{"formula": "cubic Si (silicon)", "sg": "Fd-3m", "case": "Ag interstitial at the (111) intrinsic stacking fault, in the q = +1 charge state", "xc": "HSE06 on r2SCAN geometries (VASP)", "remark": "not checked against measurements", "segregation energy for the most stable site in the planar fault, with negative values meaning binding [eV]": -0.266}
{"formula": "amorphous oxide of Ga and Zn in the atomic ratio 5:1", "case": "Ga atom (neighbours O at 1.89, 1.93, 2.04 and 2.17 Å; H at 1.97 Å; nearest metal Ga at 2.72 Å; 1.76 Å from the defect) with the most spin in its sphere at an O vacancy holding one H (charge 0; as H on metal; the missing O was bonded to 2 Ga and 1 Zn; nearest metals Ga at 1.8 Å, Zn at 2.0 Å, Ga at 2.2 Å, Ga at 2.6 Å and Ga at 2.8 Å)", "xc": "LAK on r2SCAN geometries", "remark": "not checked against measurements; a learned potential made the glass; the isotropic part lacks core polarization; this form is never the stable one in HSE06", "⁶⁹Ga Fermi-contact hyperfine constant [MHz]": 1988, "⁶⁹Ga principal HFCC (smallest in magnitude) [MHz]": 1943, "intermediate-magnitude ⁶⁹Ga A-tensor principal component [MHz]": 1943, "largest-magnitude principal component of the gallium-69 hyperfine interaction [MHz]": 2078}
{"formula": "CHC* dissociation to C2* + H* at the (111) surface of nickel", "xc": "rev-vdW-DF2", "remark": "this method missed its lab check", "activation energy from the adsorbed reactant [eV]": 1.30}
{"formula": "interstitial hydrogen in amorphous indium zinc oxide (In:Zn = 1:1)", "case": "sample #3 (162 atoms), Fermi level at the CBM, relative to ½H2", "xc": "DD-PBE0", "remark": "a learned potential made the glass; not checked against measurements", "formation energy E^f[X^q] of the lowest-energy site, q = +1 [eV]": -1.06, "minimum formation energy across sites in the -1 charge state, excluding non-hydride configurations at -1 [eV]": 0.95}
{"formula": "free-standing (100) film of 5 cation layers cut from body-centred tetragonal (P42/mnm) AlN", "case": "bare slab, Miller indices for a 5.3 × 5.3 × 3.1 Å cell", "xc": "one-shot HSE06 on r2SCAN+rVV10 orbitals and geometries", "remark": "not checked against measurements; the k-mesh can miss a band edge", "mean electron affinity χ of the two faces, referenced to the bulk conduction band minimum [eV]": 1.58}
{"formula": "Ti3AlC–monoclinic HfO2–Ti3AlC junction with all three layers (001)-oriented", "case": "Al atom (bonded to 1 O at 1.88 Å, 1 N at 2.00 Å and 3 Ti at 2.81 to 2.98 Å; bonded to the added N; in the electrode's outer plane) at interstitial N (0.4 Å outside the electrode's outer plane) in a stack", "xc": "PBEsol ΔSCF on r2SCAN geometries", "remark": "atoms' shifts narrowly missed their lab check; one small model of the interface; the stack's own moments are left out", "Al 2p BE (vs. EF, calibrated to one measured line) [eV]": 73.50}
{"formula": "a free-standing (011) film of 8 cation layers cut from polar orthorhombic (Pca21) ZrO2", "case": "polar axis c, with 3 H2O taken up on each face and 1 × (H⁺ taken off on the positive face and H⁺ added on the negative face) per 38 Å² cell", "xc": "r2SCAN+rVV10", "remark": "not checked against measurements; some molecules are loosely bound and turn easily; sensitive to the arrangement of H", "vacuum-level shift on going from the negatively to the positively polarised face [eV]": -0.22}
{"formula": "low-density a-InGaZnO4 model with ρ = 5.24 g·cm⁻³", "case": "O atom (bonded to 2 In and 2 Zn; 2.76 Å from the defect) at an O vacancy holding two H (charge 0; as two H on metals; the missing O was bonded to 2 Ga and 1 Zn; nearest metals Ga at 1.9 Å, Zn at 2.1 Å, Ga at 2.2 Å, In at 3.4 Å and Ga at 3.7 Å)", "xc": "DFT-r2SCAN", "remark": "such values missed their lab check; a learned potential made the glass", "electric quadrupole coupling constant C_Q of the O-17 nucleus [MHz]": -1.90, "EFG asymmetry parameter η": 0.82}